First-principles data

Q: What does GGA-PBEsol give for BaMgAuGe2 in F222 (remark: doubtful: it relaxed to a cell whose proportions differ from the given one's by over 8%)?
A: The average DOS within approximately ±0.4 eV of the Fermi level is 0.271 states/eV per atom.

Task: estimate the r²SCAN result for Pt<sub>3</sub>Ni<sub>7</sub> in #12.
Answer: average DOS within approximately ±0.2 eV of the Fermi level 1.133 states/eV per atom, spin polarisation in the vicinity of the Fermi level -73.34 % and largest on-site spin moment 0.926 Bohr magnetons